First-principles data

Crystal	Space group	Case	Functional	Result
ordered GeSe₀.₇₅S₀.₂₅	-	two-dimensional structure	PET-OMAD-S (machine-learned potential)	formation energy -0.19 eV atom⁻¹
rutile GeO2	P42/mnm	(101) surface, 9.6 Å film	PET-MAD-S 1.6 (machine-learned potential)	surface energy per unit area 1.73 J/m²